Computed values

| crystal | space group | case | functional | remark | computed VBM–CBM gap [eV] |
|---|---|---|---|---|---|
| InGa2P3 | I-4m2 | - | HSE06 | - | 2.16 |
| HfTi3Si2Ge2 | Pm | at 3 GPa | vdW-DF-cx | - | 0.00 |
| TiMoS2Se2 | P3m1 | - | GFN1-xTB (tight binding) | doubtful: it relaxed to a cell whose proportions differ from the given one's by over 8% | 0.06 |
| Si5C3Ge2 | P3m1 | - | LDA | - | 0.00 |
| Pb2NCl | P-4m2 | - | HSE06 | - | 0.00 |
| cubic PbTiO3 | Pm-3m | starting from the Pm-3m structure | GW (G0W0 from PBE) | - | 2.83 |
| InBiOF5 | C2/m | on the lattice of InSbOF5 | PBE | - | 0.00 |
| Ga2NSb | P-4m2 | - | PBEsol+SOC | - | 0.00 |